Simulation summary

According to r2SCAN, indium tin oxide (In4SnO8) [#12] has a formation energy of -1.76 eV per atom.
At the optB86b-vdW level, lead zinc selenide (Pb3ZnSe4) [#38] (remark: doubtful: it includes the strain energy of another functional's geometry) shows a formation energy of -0.49 eV per atom.
According to PBEsol, rubidium potassium oxide (Rb3KO2) [#115] has a formation energy of -1.01 eV per atom.
According to HSE06, the Sc-Pt-In compound ScPt2In [#194] (remark: doubtful: it includes the strain energy of another functional's geometry) has a formation energy of -1.07 eV per atom.
According to MACE-MPA-0 (machine-learned potential), scandium oxide (Sc2O3) [#194] has a formation energy of -3.59 eV per atom. As measured, Sc2O3 (Ia-3) has a formation enthalpy of -1906.7 kJ/mol (298 K).
At the PBEsol level, Hg3SnSeTe3 [#123] shows a formation energy of -0.11 eV per atom.
According to HSE06, Cu3VS3Te [#160] has a formation energy of -0.64 eV per atom.
At the PET-OMat-S (machine-learned potential) level, the Nb-Co-Ir compound Nb4Co5Ir3 [#10] shows a formation energy of -0.25 eV per atom.